According to rev-vdW-DF2//r²SCAN+rVV10, the reaction O-H* + O-Ga(OH)2* → (O)2Ga(OH)* + H2O (condensation; following O-H* + GaMe3 → O-GaMe2* + CH4 and then O-GaMe2* + H2O → O-GaMe(OH)* + CH4 and then O-GaMe(OH)* + H2O → O-Ga(OH)2* + CH4; the grafted Ga is bonded to one O and one OH of the surface) on amorphous SiO$_2$ with a surface OH density of 4.1 nm⁻² (lateral cell size 1.45 nm²) (remark: not checked against measurements; one patch of a glass that a learned potential made) has a ΔE$_{rxn}$ (to separated products) of 0.71 eV, a reaction energy excluding product desorption of -0.30 eV and an energy of desorption of the volatile reaction product of 1.01 eV.
At the r²SCAN on HSE06 geometries level, As on Ga's site next to B on Ga's site in zinc-blende GaAs (F-43m) (charge +1, spin 1/2, about Cs symmetry, nucleus: As with 1 As at 2.49 Å and 3 Ga at 2.49 Å, 4.15 Å from the atom with the most spin, mean of 2 alike) (remark: the isotropic part lacks core polarization; in a test radical the isotropic part was over 25% off the all-electron value) shows an A$_{iso}$(⁷⁵As) of 34.9 MHz and an axial hyperfine interaction parameter b for ⁷⁵As (where A∥ = a + 2b) of 27.3 MHz.
According to DD-PBE0 on HSE06 geometries, C on O's site next to Mg on Hf's site in HfO2 (Pca21) (charge +1, spin 1/2, on the O site with 3 Hf at a mean 2.10 Å, about C1 symmetry, nucleus: O with 4 Hf at 2.09 to 2.29 Å, 2.59 Å from the atom with the most spin) (remark: the electron may be partly the host's own) has an isotropic ¹⁷O HFCC of -9.13 MHz, an anisotropic ¹⁷O hyperfine coupling constant b (A∥ = a + 2b) of -3.36 MHz, an eQV_zz/h at the ¹⁷O nucleus of -1.26 MHz and a ∫(ρ↑ − ρ↓) dV over the atom's Voronoi cell of 0.025 electrons.
At the PBEsol ΔSCF on r²SCAN+rVV10 geometries level, a W atom (in Cl4W; bonded to 4 Cl, and to 3 Rh of the surface) of the adsorbed product of the step WCl5 → WCl4* + Cl* on bare Rh(111) (coverage 1.01 per nm²) (remark: its lab check passed, but had no case like this; its calibration, in a metal, may not carry over; the product may have lower forms; less sure for a transition metal in a compound) shows a W 4f7/2 binding energy (referenced to the Fermi level, calibrated to one measured line) of 32.44 eV.